Calculated properties

rev-vdW-DF2 predicts that SiH3CH3 adsorbate on Co/Si-terminated CoSi(100) with a preadsorbed iPr-dad density of 0.6 nm⁻² (1.56 nm² cell, iPr-dad: 1,4-diisopropyl-1,4-diazabutadiene) (remark: an adsorbed state may be short-lived; it may split as it lands) has a minimum adsorbate–surface Si–Co distance of 2.31 Å, a shortest bond from adsorbate Si to surface Si of 2.73 Å, a minimum adsorbate–surface H–Co distance of 1.50 Å, a d(C–H) in the adsorbate of 1.10 Å, a d(C–Si) in the adsorbate of 1.89 Å and a r_max(Si–H), adsorbate-internal bonds of 1.83 Å.